crystal	space group	method	remark	energy of mixing from Sc2InN3 and Sc2AlN3 in the C2/m structure [meV/atom]
Sc4AlInN6	C2	r2SCAN+D3(BJ)	doubtful: it includes the strain energy of another functional's geometry	19.52